Computed values

| crystal | case | method | remark | log10(Keq) at T = 25 °C |
|---|---|---|---|---|
| ligand substitution in aqueous medium ([WO2(OH)2(H2O)2] + C4H6O5 ⇄ [WO(C4H4O5)(OH)2] + 3 H2O) | ligand, in any protonation state: L-malate | r2SCAN-D4/SMD//B3LYP-D4 with no outer waters | not checked against measurements, and ωB97M-V/SMD's mean absolute error on binding constants is 8.1 log units | 6.5 |